Simulation summary

[PET-MAD, harmonic, on a structure that the potential relaxed and DFT didn't] Nb3S6Sb (space group P6_3/mcm, no. 193), element: Sb: rms displacement of Sb along one axis at 298 K from a machine-learned potential = 0.093 Å